CaSn$_3$Se$_3$S in Pm$\bar{3}$m / LDA (remark: doubtful: it includes the strain energy of another functional's geometry) / mixing enthalpy with respect to Pm$\bar{3}$m CaSn$_3$Se$_4$ and Pm$\bar{3}$m CaSn$_3$S$_4$ 15.20 meV per atom